Computed values

We ran transition-state theory on optB88-vdW//r2SCAN+rVV10 (no better than guessing on published processes) on the initial uptake of bis(cyclopentadienyl)dimethylhafnium after the inhibitor acetylacetone (enol) (100 Pa; a layer with a one-molecule gap in each cell wherever it stays) on W(110) (clean) vs. a-SiO₂ (4.1 OH nm⁻²) (precursor pressure of 10 Pa) (remark: r2SCAN+rVV10 missed its lab check on sticking probabilities; first steps on ideal surfaces, not a film's selectivity; one patch of a glass that a learned potential made; the limits are for a further step that takes 1 s or no time; the slab has a lower form; this approach missed its lab check on selectivity; uptake on W(110) is rough) and found that its lower limit of log10 of the uptake rate on W(110) over that on SiO2 (250 °C) is -11.8, its lower limit of log10 of the uptake rate on W(110) over that on SiO2 (350 °C) is -13.1, its upper limit of log10 of the uptake rate on W(110) over that on SiO2 (250 °C) is 0.0 and its upper limit of log10 of the uptake rate on W(110) over that on SiO2 (350 °C) is -0.3.